Calculated properties

WIrO4 (space group P21/c), (001) surface, 5.2 Å film | GGA-PBEsol | ⟨dNN⟩: 1.883 angstrom | film thickness t from the outermost nuclear positions: 4.222 angstrom | min. internuclear distance: 1.842 angstrom
4H-cadmium iodide, two-dimensional structure, 2 layers thick | r2SCAN+D3(BJ) | ⟨dNN⟩: 3.002 angstrom | thickness d from the bottommost to the topmost atom: 10.39 angstrom | average layer-to-layer distance: 6.942 angstrom
AgTlSe (010) (space group Pnma, no. 62), 9.4 Å thick | GGA-PBE | ⟨dNN⟩: 2.776 angstrom | film thickness t from the outermost nuclear positions: 7.621 angstrom | min. internuclear distance: 2.511 angstrom
ilmenite-type MgGeO3 (space group R-3), (11-20) surface, 9.9 Å film | GGA-PBEsol | ⟨dNN⟩: 1.879 angstrom | film thickness t from the outermost nuclear positions: 9.241 angstrom | min. internuclear distance: 1.789 angstrom